Calculated properties

Formula, Case, Theory, Remark, Film energy relative to the polar orthorhombic phase (Pca2_1) film [meV per formula unit]
tetragonal (P42/nmc) HfO2 with La on 6.25% of the cation sites and compensating vacancies on 1.56% of the O sites, "clamped to the polar phase's (111) plane at -3% biaxial strain, in its own lowest orientation, one quasi-random Hf30La2O63 cell", DFT-PBEsol, "the same calculation in r2SCAN+rVV10 missed its lab check; the tetragonal cell is distorted, and is tetragonal only on average", -12.1
non-polar Pbcn phase of HfO2 with 6.25% of the cations replaced by Sc and 1.56% of the O sites vacant for charge compensation, "clamped to the polar phase's (001) plane at -2% biaxial strain, in its own lowest orientation, one quasi-random Hf30Sc2O63 cell", DFT-r2SCAN, not checked against measurements, 8.3
non-polar orthorhombic (Pbcn) HfO2 with Sn on 6.25% of the cation sites, "clamped to the polar phase's (111) plane at +2% biaxial strain, in its own lowest orientation, one quasi-random Hf30Sn2O64 cell", HSE06 on r2SCAN+rVV10 geometries, not checked against measurements, -10.4
tetragonal (P42/nmc) HfO2 with Y on 12.5% of the cation sites and compensating vacancies on 3.12% of the O sites, "clamped to the polar phase's (001) plane at +2% biaxial strain, in its own lowest orientation, one quasi-random Hf28Y4O62 cell", DFT-PBEsol, "the same calculation in r2SCAN+rVV10 missed its lab check; the tetragonal cell is distorted, and is tetragonal only on average", -4.0
polar orthorhombic (Pca21) HfO2 with Al on 6.25% of the cation sites and Nb on 6.25% of the cation sites, "clamped to the polar phase's (001) plane at 0% biaxial strain, in its own lowest orientation, one quasi-random Hf28Al2Nb2O64 cell", DFT-r2SCAN, not checked against measurements, 0.0
ferroelectric orthorhombic (Pca2_1) Hf0.5Zr0.5O2 with 1.56% uncompensated oxygen vacancies (per O site), "clamped to the polar phase's (111) plane at +2% biaxial strain, in its own lowest orientation, one quasi-random Hf16Zr16O63 cell", r2SCAN+rVV10, not checked against measurements, 0.0
monoclinic (P21/c) ZrO2 with Zn on 3.12% of the cation sites and compensating vacancies on 1.56% of the O sites, "clamped to the polar phase's (001) plane at -2% biaxial strain, in its own lowest orientation, one quasi-random Zr31ZnO63 cell", DFT (LDA), not checked against measurements, -26.2
tetragonal (P42/nmc) Hf0.5Zr0.5O2 with N on 3.12% of the anion sites and compensating vacancies on 1.56% of the O sites, "clamped to the polar phase's (001) plane at 0% biaxial strain, in its own lowest orientation, one quasi-random Hf16Zr16O61N2 cell", DFT-r2SCAN, the same calculation in r2SCAN+rVV10 missed its lab check, 36.2
"aluminum-doped ZrO2, monoclinic P21/c polymorph, 12.5% cation-site substitution, 3.12% of O sites vacant as compensation", "clamped to the polar phase's (001) plane at -2% biaxial strain, in its own lowest orientation, one quasi-random Zr28Al4O62 cell", r2SCAN+rVV10, not checked against measurements; the polar phase is strongly distorted, -27.6
"Zn:Hf0.5Zr0.5O2 in the antipolar Pbca phase, 3.12 cation% Zn, with compensating V_O on 1.56% of O sites", "clamped to the polar phase's (111) plane at -2% biaxial strain, in its own lowest orientation, one quasi-random Zr16Hf15ZnO63 cell", DFT (LDA), not checked against measurements, -18.8
polar orthorhombic (Pca21) ZrO2 with N on 3.12% of the anion sites and compensating vacancies on 1.56% of the O sites, "clamped to the polar phase's (001) plane at -2% biaxial strain, in its own lowest orientation, Zr32O61N2 cell", DFT (LDA), not checked against measurements, -26.9
polar orthorhombic (Pca21) HfO2 with Er on 6.25% of the cation sites and compensating vacancies on 1.56% of the O sites, "clamped to the polar phase's (111) plane at -2% biaxial strain, in its own lowest orientation, one quasi-random Hf30Er2O63 cell", DFT-PBEsol, not checked against measurements, -0.7
Sr-doped polar orthorhombic Hf0.5Zr0.5O2 (Pca2₁) with Sr on 3.12% of cation sites and charge-compensating vacancies on 1.56% of O sites, "clamped to the polar phase's (001) plane at +3% biaxial strain, in its own lowest orientation, one quasi-random Zr16Hf15SrO63 cell", r2SCAN+rVV10, not checked against measurements, -26.1
Ba-doped tetragonal (P42/nmc) Hf0.5Zr0.5O2 with Ba on 3.12% of cation sites and compensating vacancies on 1.56% of O sites, "clamped to the polar phase's (001) plane at +3% biaxial strain, in its own lowest orientation, one quasi-random Zr16Hf15BaO63 cell", HSE06 on r2SCAN+rVV10 geometries, "the same calculation in r2SCAN+rVV10 missed its lab check; the tetragonal cell is distorted, and is tetragonal only on average", 39.3
antipolar orthorhombic (Pbca) ZrO2 with Ba on 6.25% of the cation sites and compensating vacancies on 3.12% of the O sites, "clamped to the polar phase's (111) plane at -2% biaxial strain, in its own lowest orientation, one quasi-random Zr30Ba2O62 cell", HSE06 on r2SCAN+rVV10 geometries, not checked against measurements, -30.1
Nd-doped tetragonal (P42/nmc) ZrO2 with Nd on 6.25% of cation sites and compensating vacancies on 1.56% of O sites, "clamped to the polar phase's (111) plane at +2% biaxial strain, in its own lowest orientation, one quasi-random Zr30Nd2O63 cell", DFT (LDA), "the same calculation in r2SCAN+rVV10 missed its lab check; the tetragonal cell is distorted, and is tetragonal only on average", -21.6